Calculated properties

crystal & space group & functional & density [g/cm³] & energy above competing phases [meV/atom] & cohesive energy [eV/atom] \\
\hline
Cs4BaSrTh2O8 & C2/m & r2SCAN & 6.46 & 4 & 5.32 \\